Computed values

revTPSS predicts that ordered Sc₀.₆In₀.₂Ga₀.₂N [R3m] has a CBM effective mass of 0.51 m_0.

DFT-r2SCAN predicts that ScInGa₂O₆ [R3] (+1.5% equibiaxial strain in (0001)) has a CBM effective mass of 0.30 m_0.